Calculations on gaseous ReO3F (name: fluorotrioxorhenium) with binary-encounter-Bethe (BEB) theory on G0W0 levels//ωB97X-D3(BJ) (remark: not checked against measurements) yield a total electron-impact ionization cross section at 15 eV of 0.357 Å², a total electron-impact ionization cross section at 20 eV of 2.00 Å², a total electron-impact ionization cross section at 30 eV of 4.93 Å², a total electron-impact ionization cross section at 50 eV of 7.96 Å², a total electron-impact ionization cross section at 70 eV of 9.11 Å² and a total electron-impact ionization cross section at 100 eV of 9.54 Å².